First-principles data

compound  space group  case  method  result
hexagonal Ru  No. 194  Si-F complex (substitutional Si and off-center substitutional F on two Ru sites), 3.64 Å pair in a 96-site cell, parent sites 4.27 Å apart, 3 host atoms common to both first shells, F–Ru coordination number 3  r2SCAN  relaxation volume change ΔV_rel on pairing -0.2 Å³; max. displacement of a matrix atom 0.05 Å; net Bader charge of silicon 0.34 e; minimum Si-Ru distance 2.61 Å; Si off-site displacement 0.05 Å; net Bader charge of fluorine -0.67 e
cubic Mo  Im-3m, cubic  C-H interstitial pair, 108-site supercell, 3.92 Å apart, sharing 1 host neighbour, C beside 6 Mo, H beside 4 Mo  r2SCAN  relaxation volume change ΔV_rel on pairing -0.1 Å³; max. displacement of a matrix atom 0.38 Å; net Bader charge of carbon -1.50 e; minimum C-Mo distance 1.96 Å; net Bader charge of hydrogen -0.54 e; minimum H-Mo distance 1.84 Å